Computed values

Formula, Symmetry, Case, Method, Remark, Result, observed
La2GeO4(CO3), "P-1, No. 2", temperature: 600 K, DFT (r2SCAN), -, lattice thermal conductivity (a) 1.4 W/(m K); lattice thermal conductivity (b) 1.4 W/(m K); lattice thermal conductivity (c) 1.3 W/(m K), -
Ga2Se2S, Imm2, at 600 K, r2SCAN+rVV10, -, lattice thermal conductivity (a) 7.0 W/(m K); lattice thermal conductivity (b) 3.4 W/(m K); lattice thermal conductivity (c) 3.0 W/(m K), -
BiNiO3, "R3, No. 146", temperature: 600 K, r2SCAN+U, -, lattice thermal conductivity (a) 2.8 W/(m K); lattice thermal conductivity (b) 2.8 W/(m K); lattice thermal conductivity (c) 2.5 W/(m K), -
CaY2S4, "Fd-3m, No. 227", temperature: 600 K, r2SCAN+rVV10, -, lattice thermal conductivity 2.6 W/(m K); isotopically pure lattice thermal conductivity 2.6 W/(m K); lattice thermal conductivity in 100 nm grains 1.9 W/(m K); lattice thermal diffusivity 1.7 mm²/s; isochoric heat capacity 1.51 MJ/(m³ K); heat capacity weighted anharmonic linewidth percent of frequency 3.0, -
Ga4BiAs3, "Amm2, No. 38", temperature: 300 K, r2SCAN+rVV10, "metallic, and in good metals electrons carry most of the heat; the lattice part leaves out scattering by electrons, so may be too high", lattice thermal conductivity (a) 17 W/(m K); lattice thermal conductivity (b) 12 W/(m K); lattice thermal conductivity (c) 12 W/(m K), -
RbAuBr2Cl2, "C2/c, No. 15", temperature: 300 K, r2SCAN+rVV10, -, lattice thermal conductivity (a) 0.48 W/(m K); lattice thermal conductivity (b) 0.42 W/(m K); lattice thermal conductivity (c) 0.38 W/(m K), -
MgPdPt2O6, "Cmmm, No. 65", temperature: 600 K, DFT (r2SCAN), -, lattice thermal conductivity (a) 12 W/(m K); lattice thermal conductivity (b) 8.9 W/(m K); lattice thermal conductivity (c) 17 W/(m K), -
Mo3Al8, "C2/m, No. 12", temperature: 600 K, DFT (r2SCAN), -, lattice thermal conductivity 6.8 W/(m K); isotopically pure lattice thermal conductivity 6.9 W/(m K); lattice thermal conductivity in 100 nm grains 5.4 W/(m K); lattice thermal diffusivity 2.6 mm²/s; isochoric heat capacity 2.67 MJ/(m³ K); heat capacity weighted anharmonic linewidth percent of frequency 1.5, -
L21 Fe2TaAl, -, temperature: 300 K, DFT (r2SCAN), -, lattice thermal conductivity 35 W/(m K); isotopically pure lattice thermal conductivity 35 W/(m K); lattice thermal conductivity in 100 nm grains 14 W/(m K); lattice thermal diffusivity 12 mm²/s; isochoric heat capacity 2.87 MJ/(m³ K); heat capacity weighted anharmonic linewidth percent of frequency 0.31, -
K3LuSb2, "Ibam, No. 72", temperature: 300 K, r2SCAN+rVV10, -, lattice thermal conductivity (a) 0.63 W/(m K); lattice thermal conductivity (b) 0.64 W/(m K); lattice thermal conductivity (c) 1.0 W/(m K), -
α-SrGe(PO4)2, -, temperature: 300 K, DFT (r2SCAN), -, lattice thermal conductivity 3.4 W/(m K); isotopically pure lattice thermal conductivity 3.4 W/(m K); lattice thermal conductivity in 100 nm grains 2.6 W/(m K); lattice thermal diffusivity 1.5 mm²/s; isochoric heat capacity 2.19 MJ/(m³ K); heat capacity weighted anharmonic linewidth percent of frequency 2.0, -
CaCuMg14O16, "Pmmm, No. 47", temperature: 300 K, DFT (r2SCAN), -, lattice thermal conductivity (a) 19 W/(m K); lattice thermal conductivity (b) 19 W/(m K); lattice thermal conductivity (c) 17 W/(m K), -
SrBiCuOSe2, P21/m, at 300 K, DFT (r2SCAN), -, lattice thermal conductivity (a) 0.88 W/(m K); lattice thermal conductivity (b) 1.4 W/(m K); lattice thermal conductivity (c) 0.71 W/(m K), -
Mg2Al3CrS8, R-3m, at 300 K, DFT (r2SCAN), -, lattice thermal conductivity (a) 12 W/(m K); lattice thermal conductivity (b) 12 W/(m K); lattice thermal conductivity (c) 14 W/(m K), -
InNbO4, P2/c, at 300 K, DFT (r2SCAN), -, lattice thermal conductivity (a) 10 W/(m K); lattice thermal conductivity (b) 6.8 W/(m K); lattice thermal conductivity (c) 12 W/(m K), -
Ag3SnP7, "P21/m, No. 11", temperature: 600 K, DFT (r2SCAN), -, lattice thermal conductivity 1.4 W/(m K); isotopically pure lattice thermal conductivity 1.4 W/(m K); lattice thermal conductivity in 100 nm grains 0.99 W/(m K); lattice thermal diffusivity 0.70 mm²/s; isochoric heat capacity 1.99 MJ/(m³ K); heat capacity weighted anharmonic linewidth percent of frequency 4.0, -
Ta2Co, "I4/mcm, No. 140", temperature: 600 K, DFT (r2SCAN), "metallic, and in good metals electrons carry most of the heat; by r2SCAN, their part is 15 W/(m K) at 300 K; the lattice part leaves out scattering by electrons, so may be too high", lattice thermal conductivity (a) 6.9 W/(m K); lattice thermal conductivity (b) 6.9 W/(m K); lattice thermal conductivity (c) 13 W/(m K), -
Bi2MnTiO6, R3, at 300 K, r2SCAN+U, -, lattice thermal conductivity 2.3 W/(m K); isotopically pure lattice thermal conductivity 2.3 W/(m K); lattice thermal conductivity in 100 nm grains 1.9 W/(m K); lattice thermal diffusivity 0.87 mm²/s; isochoric heat capacity 2.59 MJ/(m³ K); heat capacity weighted anharmonic linewidth percent of frequency 6.0, -
alpha-Cu3V2O8, P-1, at 300 K, DFT (r2SCAN), -, lattice thermal conductivity (a) 4.7 W/(m K); lattice thermal conductivity (b) 2.7 W/(m K); lattice thermal conductivity (c) 4.1 W/(m K), -
AuScS2, "R-3m, No. 166", temperature: 600 K, DFT (r2SCAN), -, lattice thermal conductivity 3.5 W/(m K); isotopically pure lattice thermal conductivity 3.5 W/(m K); lattice thermal conductivity in 100 nm grains 2.7 W/(m K); lattice thermal diffusivity 2.0 mm²/s; isochoric heat capacity 1.77 MJ/(m³ K); heat capacity weighted anharmonic linewidth percent of frequency 4.2, -
InTaO4, Pnc2, at 600 K, DFT (r2SCAN), -, lattice thermal conductivity (a) 5.8 W/(m K); lattice thermal conductivity (b) 5.4 W/(m K); lattice thermal conductivity (c) 4.4 W/(m K), -
Ba3ZrF10, "Cmcm, No. 63", temperature: 300 K, DFT (r2SCAN), -, lattice thermal conductivity (a) 0.92 W/(m K); lattice thermal conductivity (b) 0.74 W/(m K); lattice thermal conductivity (c) 1.2 W/(m K), -
BiFeO4, "I41md, No. 109", temperature: 600 K, r2SCAN+U, -, lattice thermal conductivity 5.2 W/(m K); isotopically pure lattice thermal conductivity 5.2 W/(m K); lattice thermal conductivity in 100 nm grains 3.9 W/(m K); lattice thermal diffusivity 1.6 mm²/s; isochoric heat capacity 3.19 MJ/(m³ K); heat capacity weighted anharmonic linewidth percent of frequency 4.1, -
Y2NiPdO6, P21/c, at 300 K, r2SCAN+U, -, lattice thermal conductivity 5.5 W/(m K); isotopically pure lattice thermal conductivity 5.5 W/(m K); lattice thermal conductivity in 100 nm grains 3.9 W/(m K); lattice thermal diffusivity 1.9 mm²/s; isochoric heat capacity 2.87 MJ/(m³ K); heat capacity weighted anharmonic linewidth percent of frequency 1.9, -
CsNa3Li12Ge4O16, "I4/m, No. 87", temperature: 300 K, DFT (r2SCAN), -, lattice thermal conductivity 1.4 W/(m K); isotopically pure lattice thermal conductivity 1.4 W/(m K); lattice thermal conductivity in 100 nm grains 1.2 W/(m K); lattice thermal diffusivity 0.49 mm²/s; isochoric heat capacity 2.79 MJ/(m³ K); heat capacity weighted anharmonic linewidth percent of frequency 6.1, -
SrRh2(SeO3)4, "P2/m, No. 10", temperature: 600 K, DFT (r2SCAN), -, lattice thermal conductivity 2.5 W/(m K); isotopically pure lattice thermal conductivity 2.5 W/(m K); lattice thermal conductivity in 100 nm grains 2.1 W/(m K); lattice thermal diffusivity 0.91 mm²/s; isochoric heat capacity 2.72 MJ/(m³ K); heat capacity weighted anharmonic linewidth percent of frequency 4.5, -
coesite (SiO2), "C2/c, No. 15", temperature: 300 K, DFT (r2SCAN), -, lattice thermal conductivity (a) 9.1 W/(m K); lattice thermal conductivity (b) 6.6 W/(m K); lattice thermal conductivity (c) 9.0 W/(m K), "SiO2 (quartz, P3121): thermal conductivity = 6.69 W/(m K) (single crystal, in the basal plane, approximate value); SiO2 (α-quartz, P3121): thermal conductivity = 8.8 W/(m K) (single crystal, along c, 350 K)"
BaSn(PO4)2, "P-3, No. 147", temperature: 300 K, DFT (r2SCAN), -, lattice thermal conductivity 2.4 W/(m K); isotopically pure lattice thermal conductivity 2.4 W/(m K); lattice thermal conductivity in 100 nm grains 1.9 W/(m K); lattice thermal diffusivity 1.2 mm²/s; isochoric heat capacity 2.03 MJ/(m³ K); heat capacity weighted anharmonic linewidth percent of frequency 3.0, -
Ta2O5, "Cm, No. 8", temperature: 300 K, DFT (r2SCAN), -, lattice thermal conductivity (a) 2.5 W/(m K); lattice thermal conductivity (b) 1.8 W/(m K); lattice thermal conductivity (c) 3.3 W/(m K), "Ta2O5 (phase not stated): thermal conductivity = 0.2 W/(m K) (thin film coating, photothermal displacement)"
CaB2C6, "Fmm2, No. 42", temperature: 600 K, DFT (r2SCAN), -, lattice thermal conductivity (a) 63 W/(m K); lattice thermal conductivity (b) 4.5 W/(m K); lattice thermal conductivity (c) 55 W/(m K), -
CaSnTeO6, "P312, No. 149", temperature: 600 K, DFT (r2SCAN), -, lattice thermal conductivity 4.8 W/(m K); isotopically pure lattice thermal conductivity 4.9 W/(m K); lattice thermal conductivity in 100 nm grains 3.7 W/(m K); lattice thermal diffusivity 1.7 mm²/s; isochoric heat capacity 2.83 MJ/(m³ K); heat capacity weighted anharmonic linewidth percent of frequency 2.1, -
Sr2PdIrO6, "C2/m, No. 12", temperature: 600 K, DFT (r2SCAN), -, lattice thermal conductivity 3.2 W/(m K); isotopically pure lattice thermal conductivity 3.2 W/(m K); lattice thermal conductivity in 100 nm grains 2.4 W/(m K); lattice thermal diffusivity 1.1 mm²/s; isochoric heat capacity 2.87 MJ/(m³ K); heat capacity weighted anharmonic linewidth percent of frequency 4.8, -